Computed values

crystal & space group & method & rigidity modulus [GPa] & elastic modulus [GPa] \\
\hline
Be$_{2}$MgScB$_{8}$ & Amm2 & r2SCAN & 131 & 317 \\
W$_{2}$V$_{2}$O$_{11}$ & P-1 & r2SCAN & 53 & 130 \\
BaAlGe & P-6m2 & r2SCAN & 38 & 90 \\
W$_{3}$Ta$_{2}$Si$_{10}$ & C2/m & r2SCAN & 179 & 421 \\
SnIrNb & F-43m & r2SCAN & 78 & 206 \\
ZnAlGeN3 & C222 & r2SCAN & 113 & 285 \\
AlBeSiO$_{3}$N & P2$_{1}$/m & PBEsol & 83 & 216 \\
Au$_{6}$Th$_{3}$Ba$_{3}$Sb$_{8}$ & R3 & r2SCAN+rVV10 & 36 & 93 \\
AlIn$_{2}$Sb$_{3}$ & I-4m2 & r2SCAN+rVV10 & 25 & 65 \\
Mo$_{3}$W$_{3}$Mg$_{4}$O$_{16}$ & P3m1 & r2SCAN & 85 & 220 \\
Ba$_{16}$GeO$_{17}$ & P1 & r2SCAN+rVV10 & 28 & 74 \\
CrPdLiO$_{4}$ & P2/m & r2SCAN+U & 50 & 128 \\
FeRuP8 & C2 & r2SCAN & 118 & 281 \\
Be$_{8}$Ni$_{4}$Co & P2/m & r2SCAN & 107 & 268 \\
Sn$_{2}$BaS$_{2}$ & P-3m1 & r2SCAN+rVV10 & 15 & 40 \\
BiAu$_{2}$Ag$_{4}$ & Cmcm & r2SCAN & 22 & 60 \\